DFT results

Li14Mn2Se9 in P-3
functional: r2SCAN
m*_DOS (electrons): 1.4 mₑ
NC (300 K): 4.1e+19 cm^-3
energy separation to the next conduction band of the same spin: 0.06 eV
effective mass of holes: 2.3 mₑ
mdh*: 4.2 mₑ
effective density of states in the valence band at 300 K: 2.1e+20 cm^-3

Cl4IRb5 in C2/m
functional: r2SCAN+rVV10
m*_DOS (electrons): 0.41 mₑ
NC (300 K): 6.6e+18 cm^-3
energy distance from the lowest conduction band to the next: 1.44 eV
effective mass of holes: 2.3 mₑ
mdh*: 5.6 mₑ
effective density of states in the valence band at 300 K: 3.3e+20 cm^-3